Calculated properties

We ran LAK ΔSCF on r2SCAN geometries on an O atom (neighbours Ga at 1.83 Å (which has 4 O), Zn at 1.97 Å (5 O), Ga at 2.00 Å (4 O); 2.43 Å from the defect) at interstitial H (charge -1; as H on metal; nearest metals Ga at 1.6 Å, Ga at 2.6 Å, In at 2.7 Å, Zn at 2.9 Å and Ga at 3.0 Å) in amorphous InGaZnO4 (remark: not checked against measurements; a learned potential made the glass; usually not the lowest form at this charge; without the cell's charged background, about 0.2 eV higher per unit of positive charge) and found that its ΔBE(O 1s) relative to the O mean in the defect-free film is -0.61 eV.